Calculated properties

r2SCAN meta-GGA gives an O atom (bonded to 1 In, 1 Ga and 1 Zn; 2.93 Å from the defect) at interstitial H (charge -1; as a hydroxyl; nearest metals Zn at 2.6 Å, Zn at 2.7 Å, In at 2.7 Å, Ga at 3.1 Å and Ga at 3.3 Å) in amorphous InGaZnO4 (remark: such values missed their lab check; a learned potential made the glass; metals trap two of the electrons, and in HSE06 such forms are almost never as stable as charge +1; includes a lasting rearrangement of the glass) a C_Q(¹⁷O) of 4.40 MHz and a quadrupole asymmetry parameter η of 0.76.